DFT-HSE06 predicts that Hg at the Sb position (HgSb) (next to 6 Te) in GeSb4STe6 (P-3m1) (1 out of 16) (remark: doubtful: it includes the strain energy of another functional's geometry) has a substitution energy of 0.43 eV.